Task: estimate the r2SCAN meta-GGA result for Mn₉Pt₂B₈ in I4̄m2, tetragonal.
Answer: net magnetic moment μ 0.8 μB per atom

Q: What does r2SCAN meta-GGA give for the (100) surface plane of MgRuAl₂ in Fm3̄m, cubic?
A: The E_surf is 0.9 J m⁻².

Task: estimate the r2SCAN meta-GGA result for the (112̄0) surface plane of Ti₃Co₄Ga in R3̄m, rhombohedral (remark: on (11−20), O next to Ti, H to Co and Ti).
Answer: H₂O dissociation barrier relative to the adsorbed molecule at the r2SCAN level 0.39 eV and r²SCAN transition state energy for dissociative chemisorption of H₂O -0.54 eV

Task: estimate the r2SCAN meta-GGA result for CoTa₃S₆ in P6₃22, hexagonal.
Answer: B0 91 GPa

Task: estimate the r2SCAN meta-GGA result for Ca2Mg2ThGe3O12 in I41/acd.
Answer: mass density 5.30 g/cm3, energy above the lowest-energy combination of other phases 2 meV atom⁻¹ and atomization energy per atom 5.76 eV/atom

Q: What does r2SCAN meta-GGA give for the (100) surface plane of LaTi₇N₈ in Fm3̄m, cubic?
A: The E_surf is 0.8 J m⁻².

Task: estimate the r²SCAN+U result for GeV₂MoO₁₀ in P4/n, tetragonal.
Answer: B0 35 GPa

Q: What does r²SCAN+rVV10 give for Sc₁₃Hf₁₅N₂₉ in Cm, monoclinic?
A: The ΔHf is -2.2 eV/atom.

Task: estimate the r2SCAN meta-GGA result for the (110) surface of CoFe3N4 in P-43m.
Answer: E_surf 1.6 J m⁻²

Task: estimate the r²SCAN+U result for NiAl5O9 in Cc.
Answer: B0 247 GPa

Task: estimate the r²SCAN+rVV10 result for CsLi₂I₃ in Cmcm, orthorhombic.
Answer: shear modulus μ 8 GPa and elastic modulus (E) 21 GPa

Q: What does HSE06 hybrid DFT give for TlCaPb₂SnV₃O₁₂ in P1̄, triclinic?
A: The average volume per atom is 18 A^3/atom.

Task: estimate the r2SCAN meta-GGA result for the (011) surface plane of YZn₂ in Imma, orthorhombic.
Answer: WF 3.3 eV

Q: What does HSE06 hybrid DFT give for Cd₂As₂Te in P222₁, orthorhombic?
A: The calculated direct gap Eg^dir is 1.57 eV.

Q: What does r²SCAN+rVV10 give for TeSeO₄ in P2₁, monoclinic?
A: The net magnetic moment μ is 0.0 μB per atom.

Task: estimate the r2SCAN meta-GGA result for the (110) surface plane of V₅S₈ in C2/m, monoclinic.
Answer: r2SCAN E_ads(H₂O, molecular) -0.66 eV